Calculated properties

[HSE06@PBE] tetragonal ordered Al0.5Ga0.5As (P-4m2, no. 115), +1.6% (001) biaxial strain: calculated min. direct gap = 1.623 eV
[PET-OMat-S (machine-learned potential)] trigonal ordered W0.5Mo0.5N (P-3m1, no. 164), -1% strain applied along the [0001] axis: mean atomic volume = 10.1 Å3/atom
[PBE] Ta (Fm-3m) (remark: doubtful: the cell is unstable against strain in DFT): elastic modulus C11 = 114.4 GPa, elastic modulus C12 = 228.9 GPa, elastic modulus C44 = 61.81 GPa
[PBE+U] monoclinic NiV5O9F3 (Cm, no. 8): mean atomic volume = 11.0 Å3/atom
[LDA] monoclinic PtPdTe2Se2 (P2/m, no. 10), constrained to the PdNiTe2Se2 lattice: electronic DOS in a window of about ±0.2 eV centered on the Fermi energy = 0.427 states/eV per atom
[PBEsol] CsCl-type RuSc, +1.5% strain applied along the [110] axis: lowest optical-branch frequency at the BZ center (negative for an imaginary mode) = 214.4 cm-1
[LDA] LuCo3P2 (P6/mmm): electronic DOS in a window of about ±0.2 eV centered on the Fermi energy = 0.677 states/eV per atom, largest local spin magnetic moment μ_spin = 0.000 μB
[PBE] orthorhombic Al2Ce2GeSi (Imm2, no. 44), +2% strain applied along the [001] axis: longest Al bond length in the first coordination shell = 2.498 Å, average strain perpendicular to the loading direction = -0.629 %
[LDA] 3C-SiC, -1% (111) biaxial strain: E_strained − E_unstrained = 4.002 meV per atom, mean in-plane stress (negative in compression) = -6.383 GPa
[PBEsol] zinc-blende ZnS: total (electronic + ionic) dielectric constant = 9.0 [experiment: static permittivity = 8.1 (zincblende)]
[rigid-ion Morse (force field)] ZrO2 (Pca21), +3% uniaxial strain along [010], other dimensions held: E_strained − E_unstrained = 15.68 meV per atom, uniaxial stress (tension positive) = 14.44 GPa
[PBE] Mg5S4Se (R3m): formation enthalpy = -1.38 eV per atom